| Crystal | Symmetry | Case | Method | Work function [eV] |
|---|---|---|---|---|
| W2Ga2Al7 | C2/m | (010) surface, 8.1 Å film | HSE06 | 3.99 |
| B<sub>2</sub>Gd | - | (11-20) thin film, ~8 Å thick | HSE06 | 2.84 |